Simulation summary

Formula; Space group; Functional; Result
Sc2SbSe; P4/mmm; MACE-MPA-0 (machine-learned potential); "second-order elastic constant C44 30.15 GPa; Poisson's ratio (Voigt–Reuss–Hill average) 0.235; longitudinal wave speed cL in a polycrystal 4.832 km s⁻¹; polycrystalline transverse sound velocity 2.844 km s⁻¹; elastic Debye temperature θD 329.2 K"
Zn2GeSiP4; I-42m; PET-OMat-S (machine-learned potential); "second-order elastic constant C44 71.33 GPa; Poisson's ratio (Voigt–Reuss–Hill average) 0.217; longitudinal wave speed cL in a polycrystal 6.343 km s⁻¹; polycrystalline transverse sound velocity 3.812 km s⁻¹; elastic Debye temperature θD 463.4 K"
RbKAg2Te2; P-3m1; MACE-MPA-0 (machine-learned potential); "second-order elastic constant C44 7.95 GPa; Poisson's ratio (Voigt–Reuss–Hill average) 0.259; longitudinal wave speed cL in a polycrystal 2.790 km s⁻¹; polycrystalline transverse sound velocity 1.591 km s⁻¹; elastic Debye temperature θD 161.2 K"
W5Al; P4/mmm; PET-OMat-S (machine-learned potential); "second-order elastic constant C44 103.2 GPa; Poisson's ratio (Voigt–Reuss–Hill average) 0.327; longitudinal wave speed cL in a polycrystal 4.821 km s⁻¹; polycrystalline transverse sound velocity 2.446 km s⁻¹; elastic Debye temperature θD 324.7 K"
La2FeCoO6; R-3; DFT (PBEsol); "second-order elastic constant C44 72.67 GPa; largest atomic spin magnetic moment 3.454 μB; Poisson's ratio (Voigt–Reuss–Hill average) 0.351; longitudinal wave speed cL in a polycrystal 6.166 km s⁻¹; polycrystalline transverse sound velocity 2.950 km s⁻¹; elastic Debye temperature θD 442.1 K"
BaCaCu2Zn2; P-3m1; PET-MAD-S 1.6 (machine-learned potential); "second-order elastic constant C44 17.54 GPa; Poisson's ratio (Voigt–Reuss–Hill average) 0.364; longitudinal wave speed cL in a polycrystal 3.492 km s⁻¹; polycrystalline transverse sound velocity 1.617 km s⁻¹; elastic Debye temperature θD 190.1 K"
BaSr2As2; P-3m1; DFT-LDA; "second-order elastic constant C44 28.71 GPa; maximum phonon frequency at Γ (simulation cell) 160.7 cm-1; Poisson's ratio (Voigt–Reuss–Hill average) 0.302; longitudinal wave speed cL in a polycrystal 3.112 km s⁻¹; polycrystalline transverse sound velocity 1.657 km s⁻¹; elastic Debye temperature θD 171.0 K"
InAl2PAs2; I-4m2; GFN1-xTB (tight binding); "second-order elastic constant C44 14.24 GPa; Poisson's ratio (Voigt–Reuss–Hill average) 0.378; empirically predicted hardness HV 2.605 GPa; longitudinal wave speed cL in a polycrystal 4.593 km s⁻¹; polycrystalline transverse sound velocity 2.037 km s⁻¹; elastic Debye temperature θD 239.7 K"
BaGeF6; R-3; PET-MAD-S 1.6 (machine-learned potential); "second-order elastic constant C44 16.29 GPa; Poisson's ratio (Voigt–Reuss–Hill average) 0.330; longitudinal wave speed cL in a polycrystal 2.636 km s⁻¹; polycrystalline transverse sound velocity 1.328 km s⁻¹; elastic Debye temperature θD 179.8 K"
CsClF6; R-3m; PET-MAD-S 1.6+D3(BJ) (machine-learned potential); "second-order elastic constant C44 9.69 GPa; Poisson's ratio (Voigt–Reuss–Hill average) 0.343; longitudinal wave speed cL in a polycrystal 2.636 km s⁻¹; polycrystalline transverse sound velocity 1.288 km s⁻¹; elastic Debye temperature θD 167.3 K"
Zr3TiIn2C2; P3m1; PET-MAD-S 1.6 (machine-learned potential); "second-order elastic constant C44 68.18 GPa; Poisson's ratio (Voigt–Reuss–Hill average) 0.197; longitudinal wave speed cL in a polycrystal 5.475 km s⁻¹; polycrystalline transverse sound velocity 3.362 km s⁻¹; elastic Debye temperature θD 424.7 K"
Sn5SSe2Te2; R-3m; DFT (PBEsol); "second-order elastic constant C44 50.84 GPa; Poisson's ratio (Voigt–Reuss–Hill average) 0.255; longitudinal wave speed cL in a polycrystal 3.887 km s⁻¹; polycrystalline transverse sound velocity 2.229 km s⁻¹; elastic Debye temperature θD 244.3 K"
LiYPdGe; F-43m; DFT (PBEsol); "second-order elastic constant C44 56.72 GPa; Poisson's ratio (Voigt–Reuss–Hill average) 0.308; longitudinal wave speed cL in a polycrystal 4.760 km s⁻¹; polycrystalline transverse sound velocity 2.506 km s⁻¹; elastic Debye temperature θD 326.4 K"
AuAlS2; P42/m; MACE-MPA-0 (machine-learned potential); "second-order elastic constant C44 6.40 GPa; Poisson's ratio (Voigt–Reuss–Hill average) 0.174; longitudinal wave speed cL in a polycrystal 1.953 km s⁻¹; polycrystalline transverse sound velocity 1.227 km s⁻¹; elastic Debye temperature θD 132.6 K"
Zr2VRh; P4/mmm; PET-OMat-S (machine-learned potential); "second-order elastic constant C44 28.59 GPa; Poisson's ratio (Voigt–Reuss–Hill average) 0.385"
Zr2TiCu; P4/mmm; PET-OMat-S (machine-learned potential); "second-order elastic constant C44 64.72 GPa; Poisson's ratio (Voigt–Reuss–Hill average) 0.311; longitudinal wave speed cL in a polycrystal 4.976 km s⁻¹; polycrystalline transverse sound velocity 2.608 km s⁻¹; elastic Debye temperature θD 326.6 K"